compound & space group & method & result \\
\hline
Yb2Ti2O7 & Fd-3m & SCAN & net spin moment 0.18 μB per atom \\
CaC2-type LuC2 & I4/mmm & SCAN & average volume per atom 12.6 Å3/atom \\